Computed values

| crystal | symmetry | system | theory | result |
|---|---|---|---|---|
| BaSr4InAl5 | P-6m2 | Sn substituting for Al (3-fold site), 1 in 20 | r²SCAN+D3(BJ)-ATM+SOC | DOS within ~0.4 eV of EF 0.530 states/eV per atom |
| Ag2Sn | P-62m | Zn substituting for Ag (13-fold site), 1 in 18 | r2SCAN meta-GGA | energy of substitution 0.36 eV |
| Zr-Zn-Al compound Zr2ZnAl | - | (010) slab, roughly 8 angstroms thick, using the ordered phase's crystallographic axes, outermost aluminum atoms replaced by magnesium | optPBE-vdW | DOS within ~0.2 eV of EF 1.293 states/eV per atom |
| NbNiAl2 | P4/mmm | - | r2SCAN meta-GGA | DOS within ~0.2 eV of EF 0.426 states/eV per atom; average Fermi velocity 4.539 10⁵ m/s |